DFT results

PW91 predicts that Mg₂CaSn₂S₅(100) (I4/mmm, tetragonal) (thickness t = 8.0 Å) has an ionization energy of 4.55 eV.

r2SCAN predicts that Al₃NPSb(010) (Cm, monoclinic) (thickness t = 7.3 Å) has a surface energy of 0.56 J/m².

PET-OMAD-S (machine-learned potential) predicts that HfTiSi₂ (Pmc2₁, orthorhombic) has a volume of 15.7 Å³ per atom.

PBEsol gives rocksalt cesium chloride(001) (thickness t = 6.9 Å) a surface energy of 0.09 J/m².

PBE+D3(BJ) predicts that HfVS₄ (P2/m, monoclinic) has a formation energy of -1.26 eV per atom.

PET-OMat-S (machine-learned potential) gives CoPdNi(11-20) (P3m1, trigonal) (thickness t = 7.8 Å) a surface energy of 1.85 J/m².

When SnO2 (P42/mnm) is measured, the electron affinity is 4.3 eV. r2SCAN gives rutile stannic oxide(001) (P4₂/mnm, tetragonal) (thickness t = 6.4 Å) an electron affinity of 5.82 eV.

LDA gives Ti substituting for Zr in rock-salt ZrN (Fm-3m) (1 in 16) (remark: doubtful: it includes the strain energy of another functional's geometry) a substitution energy of 0.45 eV.